{"compound": "potassium monophosphide", "space_group": "#19", "method": "r²SCAN+rVV10", "rms displacement of K along the a axis at 298 K [angstrom]": 0.146, "square root of the b-axis mean-square displacement of K at 298 K [angstrom]": 0.186, "rms vibrational amplitude of potassium in the c direction at 298 K [angstrom]": 0.155, "rms displacement of P along the a axis at 298 K [angstrom]": 0.121, "square root of the b-axis mean-square displacement of P at 298 K [angstrom]": 0.132, "rms vibrational amplitude of phosphorus in the c direction at 298 K [angstrom]": 0.122}